SrV4O9 (P4/n, No. 85) | r2SCAN+DMFT at 600 K with no U on the anions, paramagnetic, at long wavelengths | DMFT refractive index n in the long-wavelength limit: 2.12
ScCrO3 (R3c, No. 161), double counting: following, bands: r2scan, kelvin: 600, wavelength: 633 | r2SCAN+DMFT at 600 K with no U on the anions, paramagnetic, at long wavelengths | DMFT refractive index n in the long-wavelength limit: 2.256